{"formula": "Si3C", "sg": "C2/m", "case": "+1.5% biaxial strain in the (001) plane", "xc": "PET-OMat-S (machine-learned potential)", "lowest Γ-point phonon frequency excluding acoustic modes (imaginary reported as negative) [cm-1]": 96.25}
{"formula": "Zn2ZrN2", "sg": "P-3m1", "xc": "HSE06", "lowest Γ-point phonon frequency excluding acoustic modes (imaginary reported as negative) [cm-1]": 47.09}